bare Ru(0001) versus amorphous HfO2 with 6.7 OH per nm², initial uptake of bis(2,4-dimethylpentadienyl)ruthenium with no inhibitor, precursor at 10 Pa by transition-state theory on optB88-vdW//r2SCAN+rVV10 (no better than guessing on published processes) (remark: r2SCAN+rVV10 missed its lab check on sticking probabilities; first steps on ideal surfaces, not a film's selectivity; one patch of a glass that a learned potential made; this approach missed its lab check on selectivity; uptake on HfO2 is rough; uptake on Ru(0001) may be too high) => decadic logarithm of the uptake rate ratio r(Ru(0001))/r(HfO2) at 350 °C 4.3